First-principles data

- diamond-cubic Ge (space group Fd-3m), Al on Ge's site, charge -1: DFT-PBEsol (remark: the host's gap nearly or wholly closes in this functional) stretching force constant between Al and Ge (the 4 nearest Ge) 6.9 eV/Å²
- Σ5 (430)/(100)[001] asymmetric tilt grain boundary in fcc Al: r2SCAN + Landauer transport (remark: this method missed its lab check) specific resistance 0.414 fΩ m², mean electron reflection probability (incident from the (430) grain) 35.4 %, mean electron reflection probability (incident from the (100) grain) 38.8 %, Landauer conductance per area 0.8946 ×10¹⁵ S/m²
- pristine Ir(111), C atom (bonded to H and 2 C, and to Ir of the surface; one of 3 alike) of intact adsorbed pyridine, at a coverage of 0.98/nm²: RPBE ΔSCF on r2SCAN+rVV10 geometries (remark: not checked against measurements) core-level C 1s binding-energy shift (relative to C bonded to H and 2 C in gaseous pyridine, 1.39 and 1.39 Å from its heavy neighbours, after adding the adsorbate-free surface's work function) -1.00 eV
- 3C-silicon carbide, Pd atom occupying a Si lattice site, atoms exchanged with reservoirs of the pure elements: DFT-HSE06 (remark: a hybrid suits this metal reservoir poorly; not checked against measurements) formation energy with Fermi level in mid gap 5.63 eV, most stable charge with Fermi level in mid gap 0.00 e, formation energy with Fermi level at valence band top (charge +2) 4.11 eV, formation energy with Fermi level at valence band top (charge +1) 4.61 eV, formation energy with Fermi level at valence band top (charge 0) 5.63 eV, formation energy with Fermi level at valence band top (charge -1) 7.17 eV
- bare (110) face of RuAl, surface Ru atom (bonded to 6 Al and 4 Ru, and to S of the adsorbate; 0.2 Å above the adsorbate-free surface's top heavy atom) beside reacted SF6 (split into F3S (on Ru), 2 × F (on Al and Ru) and F (on Al)), at a coverage of 1.00/nm²: r2SCAN ΔSCF on r2SCAN+rVV10 geometries (remark: its lab check passed, but had no case like this; other products may be lower) core-level Ru 3d5/2 binding-energy shift (relative to the substrate's own line) 0.85 eV, initial-state part of the Ru 3d5/2 shift (relative to the substrate's own line) 0.62 eV, final-state (screening) part of the Ru 3d5/2 shift (relative to the substrate's own line) 0.23 eV
- the gas-phase reaction CH3CH2SH + Si(OCH3)(OSiH3)3 → Si(OH)(OSiH3)3 + CH3CH2SCH3, second reactant: a molecular model of a methoxy group; surface modeled: silica: ωB97M-V//ωB97X-D3(BJ) (remark: not checked against measurements) activation enthalpy at 298 K (from separated reactants, singlet path) 282.2 kJ/mol
- monoclinic HfO2 (space group P21/c), Cd on Hf's site, net spin 1 μB at charge -1 and 0 μB at charge -2: DFT-HSE06 (remark: one charge is never the lowest (negative U)) mass-weighted displacement ΔQ between the charge states (-1/-2) 3.14 amu^½ Å, largest displacement of an atom between the charge states (-1/-2) 0.21 Å
- reaction RuCp2* → Ru(Cp)* + (Cp)* on Ru(0001): RPBE//rev-vdW-DF2 (remark: the saddle is mainly another motion than the bond's breaking) energy of the transition state relative to the gas-phase reactant 1.76 eV